First-principles data

Calculations on monoclinic BaSr(SO3)2 in C2/c with DFT-r2SCAN yield an electron mass (at 5° from the normal to the bc plane) of 1.3 m_e, an electron mass (at 5° from c) of 3.3 m_e and an electron mass (along b) of 3.7 m_e.

With r²SCAN+U, we obtain for orthorhombic Ag2PuO4 in Cmmm a net magnetic moment of 0.29 μB per atom.